DFT (PBE) run on TiTaNbAl₉ (space group Cm) (remark: doubtful: it includes the strain energy of another functional's geometry) finished: enthalpy of mixing ΔH_mix from the C2/m end members TiNb₂Al₉ and TiTa₂Al₉ = -0.405 meV atom⁻¹